1. dehydrated amorphous SiO$_{2}$ surface exposing strained silicon atoms and bearing 1.4 free OH groups per square nanometer, C atom (bonded to 3 H and N; one of 4 alike) of intact adsorbed SiMe2(NMe2)2, θ = 0.69 nm⁻²: r2SCAN ΔSCF on r2SCAN+rVV10 geometries (remark: its lab check passed, but had no case like this; one small patch, and a learned potential made the glass; the surface is metastable, as it has a lower form) core-level C 1s binding energy (from the vacuum level of the adsorbate-free surface, calibrated to one measured line) 291.86 eV
2. clean α-Al$_{2}$O$_{3}$(0001), surface O atom (bonded to Al, and to Si of the adsorbate; 2.1 Å above the adsorbate-free surface's top heavy atom) beside reacted SiI4 (split into I3Si (on Al and O) and I (on Al)), θ = 0.73 nm⁻²: HSE06 ΔSCF on r2SCAN+rVV10 geometries (remark: its lab check passed, but had no case like this; other products may be lower) core-level O 1s binding energy (from the vacuum level of the adsorbate-free surface, calibrated to one measured line) 536.35 eV, core-level O 1s binding-energy shift (relative to the substrate's own line) 1.11 eV
3. bare m-WO$_{3}$(001), reaction SiMe3(NMe2) → SiMe3* + NMe2* (dissociative adsorption), in-plane supercell area 1.08 nm²: r2SCAN+rVV10 zero-point correction to the activation barrier (from the adsorbed state) -0.03 eV, zero-point correction to the transition-state energy (relative to the separated reactants) -0.03 eV, zero-point correction to the adsorption energy before reaction 0.00 eV
4. amorphous SiO_x network with stoichiometry x = 1.5 (represented by Si$_{44}$O$_{66}$), reaction Si-Si + HF → Si-F + H-Si of one molecule with one Si-Si bond, at one 2.34 Å bond picked as typical, with the attacked Si bonded to 2 O and 2 Si, and the leaving Si to 4 Si at angles of 96°, 97° and 104° to the bond: PBE0-D3(BJ) on r2SCAN+rVV10 geometries (remark: barely checked against measurements; the glass is a bond-switching model; other bonds change too; probably about 0.2 eV too low, to judge by coupled cluster on molecules) transition-state energy (relative to the free gas and the empty glass) 1.53 eV, activation barrier (from the molecule's lowest state beside the bond) 1.52 eV